First-principles data

rVV10 gives AuS2Cl (C2221) (remark: doubtful) an orientationally averaged effective hole mass (harmonic average) of 0.757 mₑ.
SCAN+rVV10 predicts that Al2 Ru1 Ti1 (F-43m) has an orientationally averaged effective hole mass (harmonic average) of 0.571 mₑ.
WC gives Al6 As1 P5 (C222) an orientationally averaged effective hole mass (harmonic average) of 0.314 mₑ.
optB88-vdW gives ZrHf2S3Se3 (P3m1) an orientationally averaged effective hole mass (harmonic average) of 0.309 mₑ.
DFT-PBEsol predicts that Bi1 Cd1 Cl6 Tl1 (P312) has an orientationally averaged effective hole mass (harmonic average) of 2.032 mₑ, a VRH shear modulus G of 5.74 GPa, a VRH Young's modulus of 15.47 GPa, an elastic modulus C11 of 32.84 GPa and an elastic modulus C12 of 20.15 GPa.
DFT-PBEsol predicts that Ir1 K1 S2 (P3m1) has an orientationally averaged effective hole mass (harmonic average) of 0.962 mₑ.
PBEsol+D3(BJ) gives Bi1 Br6 Cs1 Na2 (R3) an orientationally averaged effective hole mass (harmonic average) of 2.580 mₑ.
mBEEF predicts that Ca1 N1 O2 Sb1 (Ima2) has an orientationally averaged effective hole mass (harmonic average) of 1.542 mₑ.
DFT-PBEsol gives Mn1 Te4 Zn3 (P-42m) an orientationally averaged effective hole mass (harmonic average) of 0.362 mₑ, a VRH shear modulus G of 19.55 GPa, a VRH Young's modulus of 51.68 GPa, an elastic modulus C11 of 65.76 GPa, an elastic modulus C12 of 39.87 GPa and an elastic modulus C13 of 39.48 GPa.
DFT-PBEsol predicts that Ca1 Mg2 P2 (P-3m1) has an orientationally averaged effective hole mass (harmonic average) of 0.326 mₑ, a VRH shear modulus G of 43.80 GPa, a VRH Young's modulus of 105.6 GPa, an elastic modulus C11 of 122.6 GPa and an elastic modulus C12 of 39.45 GPa.
DFT-r2SCAN gives As1 Cd1 Lu1 S1 (R3m) an orientationally averaged effective hole mass (harmonic average) of 1.252 mₑ.
DFT-r2SCAN predicts that Ca1 Se4 Te1 Zn4 (Imm2) has an orientationally averaged effective hole mass (harmonic average) of 0.675 mₑ.